Computed values

Pd$_2$NiIn$_3$ in P4/mmm, No. 123; r²SCAN; a: 3.199 Å; c-axis lattice parameter: 9.770 Å; mass per unit volume: 10.23 g/cm3; mean nearest-neighbor separation: 2.771 Å; average distance from Ni to its 14 nearest neighbors: 2.926 Å
bismoclite (bismuth chloride oxide), 2D sheet, 2-layer; r²SCAN+D3(BJ); average electron effective mass: 0.29 m0
Ti2Pt9Ge in P4/mmm, neutral Ti-on-Pt antisite (site 2 of 4), 24-atom cell; HSE; DOS near E$_F$ (about ±0.4 eV): 0.393 states/eV per atom
K3TiNb2O9 in P-3m1, neutral K vacancy (site 1 of 2), 30-atom cell; HSEsol; DOS near E$_F$ (about ±0.4 eV): 0.377 states/eV per atom
(101) cobalt digermanide surface in I4/mcm, No. 140, thickness t = 5.6 Å; LDA (remark: doubtful: it includes the strain energy of another functional's geometry); surface energy σ: 1.3 J/m2
NbIr$_3$ in R-3m, No. 166; HSE; bulk modulus: 357 GPa
ordered GaTe$_{0.125}$Se$_{0.625}$S$_{0.25}$ in P1, No. 1, neutral antisite tellurium on the gallium sublattice (TeGa) (site 6 of 8), 32-atom simulation cell, with respect to the elemental phases; LDA (remark: doubtful: it includes the strain energy of another functional's geometry); formation energy: 2.6 eV
potassium μ-oxo-bis(pentachlororuthenate(IV)) in I4/mmm, No. 139, selenium replacing chlorine (SeCl) (1-fold site), substitution level 1/20; GGA-PBEsol (remark: doubtful: it relaxed to a cell whose proportions differ from the given one's by over 8%); net μ$_{spin}$ per cell: 1 μ_B; maximum local spin moment: 0.460 μ_B